Calculated properties

Within DFT (r2SCAN), the zirconium germanide Zr₅Ge₃ in P6₃/mcm is found to have a shear modulus of 80 GPa and a Young modulus of 199 GPa.